Computed values

* hydroxylated (101) face of α-cristobalite SiO₂ with 4.9 OH nm⁻² present as single silanols, gain peak (mostly the O-H stretch of hydrogen-bonded OH bonded to Ru and Si) in the infrared difference spectrum (after less before, reacting groups only, field normal to the surface, 20 cm-1 line width) of the step O-Ru(C5H5)(CO)2* + H2O → O-Ru(OH)(CO)2* + CpH (earlier: RuCpEt(CO)2 binds at O-H and loses Et as C2H6), cell area 1.6 nm²: r2SCAN+rVV10 (remark: not checked against measurements; the product may have lower forms) infrared intensity gained (per cell, as that of one line of the same height) 53 km/mol